First-principles data

Task: estimate the r²SCAN result for a neutral cobalt vacancy in Co<sub>2</sub>AuS<sub>4</sub> (I4<sub>1</sub>/amd, no. 141) (pure-element reservoirs, 28-atom supercell).
Answer: formation energy 3.5 eV

Q: What does EAM (force field) give for Zr<sub>3</sub>Fe<sub>2</sub>Au (P4/mmm, no. 123) (remark: without LO-TO splitting)?
A: The highest zone-center phonon frequency is 236 cm⁻¹.

Q: What does r²SCAN give for a neutral cobalt vacancy (site 2 of 6) in NbWMo<sub>2</sub>Co<sub>12</sub> (Imm2, no. 44) (calculated in a cell of 32 atoms) (remark: doubtful)?
A: The mean outward shift of the defect site's first shell of neighbours is -0.021 Å and the largest shift of a host atom is 0.105 Å.

Q: What does MACE-MPA-0 (machine-learned potential) give for TiCo<sub>2</sub>Al<sub>3</sub>(110) (P4/mmm, no. 123) (thickness t = 9.9 Å)?
A: The surface energy is 1.9 J/m².

Q: What does GGA-PBEsol give for an antimony substitutional on indium (11-fold site) in Pd<sub>2</sub>In<sub>3</sub> (P-3m1, no. 164) (site fraction 1/18) (remark: doubtful)?
A: The density of states within about 0.4 eV of the Fermi level is 0.310 states/eV per atom.

Q: What does HSE give for a gallium substitutional on indium in Ti<sub>2</sub>In (Cmcm, no. 63) (site fraction 1/12)?
A: The substitution energy is -0.5 eV.

Task: estimate the HSE result for the (100) surface of Ti5ZnGa2 (I4/mmm) (7.9 Å film).
Answer: work function 4.0 eV

Q: What does r²SCAN give for a neutral niobium vacancy (site 4 of 4) in Nb<sub>15</sub>In (Pm-3m, no. 221) (calculated in a cell of 32 atoms)?
A: The density of states within about 0.4 eV of the Fermi level is 1.064 states/eV per atom.

Q: What does r²SCAN+SOC give for Ti<sub>3</sub>InAl<sub>2</sub>(110) (P4/mmm, no. 123) (thickness t = 6.1 Å)?
A: The surface energy is 1.7 J/m².

Task: estimate the HSE result for AlGa<sub>3</sub>PAs<sub>2</sub>Sb (P1, no. 1).
Answer: hole mass (harmonic mean over directions) 0.185 m_e and energy of mixing from Ga4PAs2Sb and Al4PAs2Sb in the I-4 structure 2.330 meV/atom

Q: What does GGA-PBEsol give for a phosphorus substitutional on sulfur in Y<sub>6</sub>CuSe<sub>3</sub>S<sub>2</sub> (C2/m, no. 12) (site fraction 1/8)?
A: The density of states within about 0.4 eV of the Fermi level is 0.421 states/eV per atom.

Q: What does DFT-LDA give for TiPd<sub>7</sub>Cu<sub>4</sub>(10-10) (P-3m1, no. 164) (thickness t = 3.7 Å) (remark: doubtful: it includes the strain energy of another functional's geometry)?
A: The surface energy is 2.3 J/m².

Task: estimate the HSE result for PdPt<sub>11</sub>Te<sub>6</sub> (P1, no. 1) (two solute atoms far from each other).
Answer: density of states within about 0.4 eV of the Fermi level 0.369 states/eV per atom

Q: What does r²SCAN give for Fe substituting for Mo (next to 6 Mo, 4 Nb and 4 Ti) in Ti2NbMo3 (C2) (1 in 12)?
A: The lattice constant a is 4.378 Å, the lattice constant b is 13.75 Å, the lattice constant c is 3.178 Å, the mean distance from the doped site to its 14 nearest neighbours is 2.910 Å and the change in volume per atom is -1.461 %.

Q: What does HSE12s give for Al<sub>2</sub>S<sub>2</sub>Te (C2/m, no. 12)?
A: The theoretical band gap is 1.3 eV.

Task: estimate the r²SCAN result for a neutral ruthenium vacancy in RuAgO<sub>3</sub> (Pmmm, no. 47) (calculated in a cell of 30 atoms).
Answer: density of states within about 0.4 eV of the Fermi level 0.426 states/eV per atom